DFT results

[MACE-MPA-0 (machine-learned potential)] Pb2SSe(11-20) surface (R-3m, no. 166), 4.2 Å thick: specific surface energy = 0.2 J/m²